Computed values

Q: What does GAM give for a neutral missing Se atom (VSe) (site 2 of 9) in Pt5SSe9 (space group P3m1, #156) (60-atom supercell)?
A: The density of states within about 0.4 eV of the Fermi level is 0.266 states/eV per atom.

Q: What does r2SCAN give for Al2In2AsSb3 (space group P1, #1)?
A: The volume is 30 Å³/atom.